{"formula": "aluminum arsenate", "sg": "Cmmm, #65", "case": "wavelength: 589", "xc": "HSE06 with independent particles, at long wavelengths", "independent-particle refractive index n(λ → ∞) from the HSE06 band structure": 1.85, "long-wavelength birefringence in the independent-particle approximation with HSE06 bands": 0.091, "expt.": "AlAsO4 (trigonal, P3121): refractive index 1.596 (at 589.6 nm)"}
{"formula": "B2LuO6Y", "sg": "R-3, #148", "case": "wavelength: 589", "xc": "HSE06 with independent particles, at long wavelengths", "independent-particle refractive index n(λ → ∞) from the HSE06 band structure": 1.73, "long-wavelength birefringence in the independent-particle approximation with HSE06 bands": 0.049}
{"formula": "BiTeF", "sg": "P4/nmm", "case": "wavelength: 193", "xc": "HSE06 with independent particles, at long wavelengths", "independent-particle refractive index n(λ → ∞) from the HSE06 band structure": 4.71, "long-wavelength birefringence in the independent-particle approximation with HSE06 bands": 1.997}
{"formula": "Pd2PoRb4SSe2", "sg": "Pmm2, #25", "case": "wavelength: 589", "xc": "HSE06 with independent particles, at long wavelengths", "independent-particle refractive index n(λ → ∞) from the HSE06 band structure": 2.51, "long-wavelength birefringence in the independent-particle approximation with HSE06 bands": 0.864}
{"formula": "S2ScTl", "sg": "P63/mmc, #194", "case": "wavelength: 248", "xc": "HSE06 with independent particles, at long wavelengths", "independent-particle refractive index n(λ → ∞) from the HSE06 band structure": 2.68, "long-wavelength birefringence in the independent-particle approximation with HSE06 bands": 0.126}
{"formula": "spinel MgO4Rh2", "case": "wavelength: 193", "xc": "HSE06 with independent particles, at long wavelengths", "independent-particle refractive index n(λ → ∞) from the HSE06 band structure": 2.23, "long-wavelength birefringence in the independent-particle approximation with HSE06 bands": 0.000}
{"formula": "Mg2O4Pd", "sg": "Cmmm, #65", "case": "wavelength: 193", "xc": "HSE06 with independent particles, at long wavelengths", "independent-particle refractive index n(λ → ∞) from the HSE06 band structure": 2.16, "long-wavelength birefringence in the independent-particle approximation with HSE06 bands": 0.205}
{"formula": "AgF5Zn", "sg": "C2/c, #15", "case": "wavelength: 193", "xc": "HSE06 with independent particles, at long wavelengths", "independent-particle refractive index n(λ → ∞) from the HSE06 band structure": 1.76, "long-wavelength birefringence in the independent-particle approximation with HSE06 bands": 0.449}
{"formula": "BaLa2MnS5", "sg": "I4/mcm", "case": "wavelength: 193", "xc": "HSE06 with independent particles, at long wavelengths", "independent-particle refractive index n(λ → ∞) from the HSE06 band structure": 2.43, "long-wavelength birefringence in the independent-particle approximation with HSE06 bands": 0.001}
{"formula": "molybdenum trioxide", "sg": "P63, #173", "case": "wavelength: 193", "xc": "HSE06 with independent particles, at long wavelengths", "independent-particle refractive index n(λ → ∞) from the HSE06 band structure": 2.37, "long-wavelength birefringence in the independent-particle approximation with HSE06 bands": 0.208, "expt.": "MoO3 (Pnma): refractive index 2.3"}
{"formula": "tellurium dioxide", "sg": "Fdd2, #43", "case": "wavelength: 193", "xc": "HSE06 with independent particles, at long wavelengths", "independent-particle refractive index n(λ → ∞) from the HSE06 band structure": 1.99, "long-wavelength birefringence in the independent-particle approximation with HSE06 bands": 0.294, "expt.": "TeO2 (P41212): refractive index 2.37 (single crystal); TeO2 (tellurite, Pbca): size of the birefringence 0.35 (single crystal, at 671 nm)"}
{"formula": "Pb4CuSe4Cl", "sg": "P3m1", "case": "wavelength: 248", "xc": "HSE06 with independent particles, at long wavelengths", "independent-particle refractive index n(λ → ∞) from the HSE06 band structure": 3.44, "long-wavelength birefringence in the independent-particle approximation with HSE06 bands": 0.113}
{"formula": "CrO6TiU", "sg": "P312, #149", "case": "wavelength: 193", "xc": "HSE06 with independent particles, at long wavelengths", "independent-particle refractive index n(λ → ∞) from the HSE06 band structure": 2.23, "long-wavelength birefringence in the independent-particle approximation with HSE06 bands": 0.014}